First-principles data

Task: estimate the r²SCAN+rVV10 result for one Ar atom in amorphous Sc2O3 (at one cell's lowest site, centred 0.81 Å from the nearest atom of the undisturbed glass, closest contact Ar to O 2.64 Å, at rest) (remark: a learned potential made the glass; bonds of the glass change).
Answer: maximum guest harmonic frequency in the frozen-host approximation 260 cm^-1, harmonic vibrational frequency of the guest's 2nd highest mode with the glass atoms frozen 180 cm^-1 and 3rd highest harmonic frequency of the guest (host atoms fixed) 160 cm^-1

Task: estimate the r²SCAN+rVV10 result for polar orthorhombic HfO2 doped with 3.12% Sr (cation-site basis) with both compensating (1.56%) and uncompensated (1.56%) vacancies on the O sites (stress-free, one quasi-random Hf31SrO62 cell, single domain, axis 1 the long one and 3 along the polarization as counted from fluorite) (remark: not checked against measurements).
Answer: 33 component of the piezoelectric strain tensor d -2.5 pm/V, 31 component of the piezoelectric strain tensor d -1.9 pm/V, 32 component of the piezoelectric strain tensor d -2.2 pm/V, 15 component of the piezoelectric strain tensor d -2.2 pm/V, 24 component of the piezoelectric strain tensor d 6.3 pm/V and effective thin-film piezoelectric constant d33,f, clamped in plane, along c -3.86 pm/V

Task: estimate the rev-vdW-DF2 result for the reaction SiH2Cl2* → SiH2Cl* + Cl* on Si-terminated CoSi2(111) precovered with 4.0 (Cp) per nm² (1.49 nm² cell) (remark: the layer has a lower arrangement that the search missed; the barrier may be too low, as DFT didn't follow the whole path).
Answer: length of the breaking Si-Cl bond in the transition state 3.01 Å, absolute value of the transition-state imaginary frequency, frozen slab 55 cm^-1, q_Bader(ads) at the TS -0.71 e and ZPE correction to Ea,fwd -0.08 eV

Q: What does r2SCAN give for cleavage through a sheet of Sc on Cu sites in the (100) plane of copper (Cu) [#225] (3.92 Sc per nm² or 1 per 4 primitive cells of the plane, neutral cell, cut between atomic planes 1.79 Å apart) (remark: this method missed its lab check)?
A: The change in relaxed cleavage energy per scandium atom (energy of segregation from the crystal to the cleaved surface, negative means embrittlement) is -0.65 eV and the relative change in relaxed cleavage energy compared with the pristine crystal is -11.7 %.

Q: What does harmonic transition-state theory on RPBE//rev-vdW-DF2 give for SiBr3N(CH3)2* → N(CH3)2* + SiBr3* on Si-terminated Mo5Si3(110) (remark: only an estimate, as no saddle converged; further bonds break past the saddle)?
A: The log10 of the reverse rate constant in s⁻¹ at 300 °C, per site at unit coverages is 7.0 and the log₁₀ of the surface reaction probability per collision from the gas phase at 300 °C is -12.6.

Task: estimate the ωB97M-V//ωB97X-D3(BJ) result for an intermediate species formed as MoO(NH2)2Cl2 and NH3 undergo gas-phase protonolysis to MoO(NH2)3Cl and HCl (singlet, whose only reacting bonds are the old H-N and the new Mo-N) (remark: not checked against measurements).
Answer: enthalpy relative to the separated reactants at 298 K 2.1 kJ/mol

Q: What does r²SCAN+rVV10 give for the etch step (*N)SiF3 + Cl(g) → *N• + SiClF3(g) (Cl• breaking the last Si-N back bond, from the Si side; once the site has reacted with 2 HF) on amorphous Si3N4 with 4.3 F and 4.3 NH per nm² (at a site where one Si atom starts bonded to F at 1.57, F at 1.58, F at 1.58, N at 1.67 Å, 1.16 nm² cell) (remark: its edge-sharing tetrahedra may be unusually reactive; one patch of a glass that a learned potential made; one site of one small amorphous model; the surface is metastable, as it has a lower form; without the halogen atom's spin-orbit coupling)?
A: The reaction ZPE change, ΔZPE_rxn (separated products minus separated reactants) is -0.03 eV.

Q: What does r²SCAN on r²SCAN+rVV10 geometries give for the adsorbed product of the step O-SnMe(NMe2)2* + H2O → O-SnMe(NMe2)(OH)* + HNMe2 (earlier: SnMe(NMe2)3 binds at O-H and loses NMe2 as HNMe2) on amorphous InGaZnO4 with 6.9 OH per nm² (coverage 0.86 per nm²) (remark: one small patch, and a learned potential made the glass; the surface is metastable, as it has a lower form; the product may have lower forms)?
A: The vacuum level (VL) shift due to the adsorbate, referenced to the adsorbate-free surface is -0.61 eV.

Q: What does ωB97M-V//ωB97X-D3(BJ) give for the gas-phase protolysis ScCp3 + N2H4 → Sc(NH2NH)Cp2 + CpH (remark: this method missed its lab check on activation energies)?
A: The relative enthalpy ΔH of the singlet TS in step 1 of 2 at 298 K (separated reactants as zero) is 2.5 kJ/mol.

Task: estimate the r2SCAN result for an O atom (bonded to 4 Zn; 3.54 Å from the defect) at an O vacancy (charge +2; the missing O was bonded to 1 Ga and 2 Zn; nearest metals Zn at 2.2 Å, Zn at 2.3 Å, Ga at 2.7 Å, Ga at 3.1 Å and Zn at 3.3 Å) in amorphous Ga-Zn oxide (Ga:Zn = 1:5) (remark: such values missed their lab check; a learned potential made the glass; includes a lasting rearrangement of the glass).
Answer: C_Q(¹⁷O) 2.53 MHz and asymmetry ηQ of the quadrupole coupling tensor 0.85

Q: What does RPBE on r²SCAN geometries give for Nb_{i} diffusion in titanium monosilicide (TiSi) [#62] (axes b < c < a) (remark: not checked against measurements; a lower path may be missing)?
A: The migration barrier within the (100) plane is 1.48 eV, the migration energy for three-dimensional diffusion is 1.50 eV, the highest saddle-point energy along the Nb diffusion path relative to bulk Nb is 6.45 eV and the migration barrier for purely interstitial diffusion, without occupying a host lattice site is 0.74 eV.

Task: estimate the HSE06 result for Os on Ti's site in tetragonal SrTiO3 [I4/mcm] (charge +2, spin 1, about C1 symmetry, nucleus: Os with 6 O at 1.87 to 1.96 Å, part of the defect and with the most spin) (remark: some of the distortion may be the host's own).
Answer: spin-up minus spin-down electron count in the atom's Voronoi cell 1.245 electrons, PAW-sphere s spin population of the atom 0.064 electrons, integrated p spin density inside the atomic PAW sphere 0.010 electrons, d-orbital spin population in the atom's PAW sphere 1.277 electrons and f-orbital spin population in the atom's PAW sphere -0.018 electrons

Q: What does harmonic transition-state theory on RPBE//rev-vdW-DF2 give for the reaction Al(N(CH3)2)F* → Al(N(CH3)2)* + F* on Al-terminated NiAl(100)?
A: The 200 °C forward rate constant, log10(k/s⁻¹) is 4.7, the 300 °C forward rate constant, log10(k/s⁻¹) is 6.0, the 400 °C forward rate constant, log10(k/s⁻¹) is 6.9 and the log10 of the reverse rate constant in s⁻¹ at 300 °C, per site at unit coverages is 6.8.

Task: estimate the RPBE//rev-vdW-DF2 result for HCOOH(ads) → COOH(ads) + H(ads) on acetylacetonate-covered Mo(110) (2.3 ligands/nm²) (1.75 nm² cell, acac: acetylacetonate) (remark: not checked against measurements; the layer has a lower arrangement that the search missed).
Answer: reaction energy with each species adsorbed separately -0.54 eV

Task: estimate the harmonic transition-state theory on optB88-vdW//rev-vdW-DF2 result for the fragmentation of surface-bound Al(C2H5)3 into surface-bound Al(C2H5)2 and C2H5 on IrAl(110) with Al/Ir termination and a pre-existing Ir adlayer of 15.6 atoms nm⁻² (1.02 nm² cell) (remark: the same calculation in rev-vdW-DF2 missed its lab check on clean surfaces' barriers; a bond is so stretched that an adsorbate may be little more than its pieces; an adsorbed state may be short-lived; it may split as it lands; no saddle, as the path falls straight to the products; may be too fast, as any rise to the separated fragments isn't counted).
Answer: 200 °C forward rate constant, log10(k/s⁻¹) 11.0, 300 °C forward rate constant, log10(k/s⁻¹) 11.1 and 400 °C forward rate constant, log10(k/s⁻¹) 11.2

Q: What does TASK give for interstitial O near the interface of amorphous Al2O3 on amorphous InGaZnO4 (0.5 Å into the amorphous InGaZnO4 from interface 2, bonded to 1 O + 1 Zn at charge +2, bonded to 1 Al + 2 In + 1 Zn at charge -2) (remark: one site in one model; the glass itself may hold the carrier; includes a wider rearrangement of the stack; not converged with the cell's size; its depth differs with its charge; the same calculation in HSE06 missed its lab check)?
A: The thermodynamic transition level ε(+1/-2) relative to the valence band maximum of amorphous InGaZnO4 is 0.49 eV.

Task: estimate the DD-PBE0 on HSE06 geometries result for a pair made of the B vacancy and a H interstitial in boron nitride (BN) [#216] (charge -1, spin 1/2, about Cs symmetry, nucleus: B with 4 N at 1.52 to 1.58 Å, 1.52 Å from the atom with the most spin).
Answer: isotropic ¹¹B hyperfine coupling constant -18.6 MHz, dipolar hyperfine coupling T of ¹¹B (A∥ = a_iso + 2T) 2.58 MHz, ¹¹B quadrupolar coupling constant CQ 0.44 MHz and spin-up minus spin-down electron count in the atom's Voronoi cell -0.008 electrons

Q: What does rev-vdW-DF2 give for Al(CH3)2(ads) on (Al,Rh)-terminated RhAl(110) with preadsorbed Al (15.8 nm⁻²) (1.01 nm² cell) (remark: this method missed its lab check on clean surfaces)?
A: The energy of formation from Al(s), CH4(g) and H2(g) is 0.65 eV and the shift in adsorption energy vs. the clean surface (positive if weaker) is 0.78 eV.

Q: What does HSE06 give for a pair made of F at the O position and F at the O position in rutile titanium dioxide (charge 0, spin 1, about C2 symmetry, nucleus: O with 3 Ti at 1.86 to 2.03 Å, 2.03 Å from the atom with the most spin, mean of 2 alike)?
A: The ¹⁷O A_iso is 2.82 MHz, the uniaxial hyperfine constant b of the oxygen-17 nucleus (A∥ = a + 2b) is -1.23 MHz, the spin-up minus spin-down electron count in the atom's Voronoi cell is 0.015 electrons, the PAW-sphere s spin population of the atom is -0.001 electrons and the integrated p spin density inside the atomic PAW sphere is -0.007 electrons.

Q: What does HSE06 on r²SCAN geometries give for an O atom (bonded to 3 In and 1 Ga; 3.26 Å from the defect) at an O vacancy holding one H (charge -1; as H on metal; the missing O was bonded to 2 In and 2 Ga; nearest metals In at 1.8 Å, Ga at 2.0 Å, In at 2.1 Å, Ga at 2.5 Å and Ga at 3.7 Å) in amorphous ternary oxide containing indium and gallium in a mole ratio of 1 to 2 (remark: such values missed their lab check; a learned potential made the glass; metals trap two of the electrons, and in HSE06 such forms are almost never as stable as charge +1)?
A: The C_Q(¹⁷O) is 2.96 MHz.

Q: What does B3LYP-D4/C-PCM give for TS3 (Si–N bond cleavage, Si nitride model cluster Si(OH)3-NHSiH3, aqueous HF2⁻ etchant) (4 further explicit waters, etchant at 1 mol/L, associative path; at this point: Si-N breaks)?
A: The Si–N_LG distance (LG: leaving group) is 2.416 Å and the imaginary frequency (absolute value) is 146 cm^-1.

Q: What does LAK with a full core hole on r²SCAN geometries give for an O atom (neighbours Zn at 1.93 Å (which has 4 O), Zn at 2.02 Å (4 O), Zn at 2.04 Å (4 O), Ga at 2.11 Å (5 O)) in amorphous Ga-Zn oxide (Ga:Zn = 1:2) (defect-free, quenched sample 7, rearranged to a lower form, 1 eV broadening, energy scale calibrated to ZnO's measured peak) (remark: such values missed their lab check; a learned potential made the glass)?
A: The O K-edge absorption threshold (taken at a cross-section of 0.25 Mb) is 531.52 eV, the centroid energy of the O K-edge absorption spectrum between 528 and 548 eV is 538.66 eV, the energy of the 1st of 4 peaks in the oxygen K-edge X-ray absorption spectrum is 533.2 eV, the energy position of oxygen K-edge XANES peak 2 of 4 is 536.7 eV, the O K-edge photoabsorption peak location (no. 3 of 4) is 539.6 eV and the O K-edge XAS peak position (4th of 4 peaks) is 542.1 eV.

Q: What does r²SCAN on r²SCAN+rVV10 geometries give for the reaction Si-C + H2S → Si-SH + H-C of one molecule with one Si-C bond in amorphous organosilica (SiCOH) with a quarter of its siloxane linkages replaced by Si-CH2-Si (represented by Si32C16O48H32) (at one 1.84 Å bond picked as typical, with the attacked Si bonded to 3 O and 1 C, and the leaving C to 2 H and 2 Si at angles of 110°, 110° and 110° to the bond) (remark: barely checked against measurements; the glass is a bond-switching model; other bonds change too; probably about 0.2 eV too low, to judge by coupled cluster on molecules)?
A: The transition state energy ETS (referenced to the free gas and pristine glass) is 2.85 eV and the activation energy relative to the molecule's lowest-energy state next to the bond is 3.09 eV.

Task: estimate the r2SCAN result for Si-site Mg at the coincidence heterointerface of CoSi2(111) (Si termination) with TaN(0001) (WC prototype, Ta termination) (one solute atom per 0.86 nm², matched at 7:12 surface cells, rotated by 10.9°, TaN strained by -2.2% and -2.2%) (remark: this method missed its lab check; an idealized interface, with no sites tried inside the TaN; the conductor would break within itself first).
Answer: ΔW_sep per solute atom (Rice-Wang), solute on the CoSi2 fracture surface, negative for embrittlement -0.21 eV and segregation-induced change in W_sep per unit area (solute staying on the CoSi2 fracture surface) -0.04 J/m²